PBE+SOC run on Nb2CAs MAX phase finished: density of states within about 0.2 eV of the Fermi level = 0.362 states/eV per atom
PBEsol run on NaTiO2 (sodium titanium oxide) [R-3m], lattice fixed to that of NaScO2 finished: density of states within about 0.2 eV of the Fermi level = 0.374 states/eV per atom, mean Fermi velocity = 1.620 10⁵ m/s, spin polarisation near the Fermi level = 91.00 %, largest spin moment on one atom = 0.836 μB